DFT results

Formula & Space group & System & Functional & Result \\
\hline
monoclinic Mo2WPd3AlGe2 & Pm, monoclinic & in the Mo2WCo3AlGe2 lattice & PBEsol & calculated energy gap 0.00 eV \\
monoclinic SnReS4 & C2/m, monoclinic & pressure: 4 GPa & HSE06 & density of states N(E) averaged over approximately E_F ± 0.2 eV 0.311 states/eV per atom; spin polarization near E_F 1.34 %; largest local magnetic moment (spin contribution) 0.999 Bohr magnetons \\